compound  system  method  remark  Arrhenius activation energy of the reaction from the adsorbed state (250 °C) [eV]  log10 of the rate constant of the reaction from the adsorbed state in s⁻¹ (250 °C)  log10 of the reaction probability per collision (250 °C)
amorphous Si3N4 with 4.3 NH2 and 4.3 NH per nm²  reaction N-H* + SiMe2Cl2 → N-SiMe2Cl* + HCl (SiMe2Cl2 = dichlorodimethylsilane), 1.16 nm² cell, gas at 10 Pa  transition-state theory on ωB97M-V//r²SCAN+rVV10  r2SCAN+rVV10 missed its lab check on sticking probabilities; its edge-sharing tetrahedra may be unusually reactive; one patch of a glass that a learned potential made; the slab has a lower form  0.64  6.3  -5.6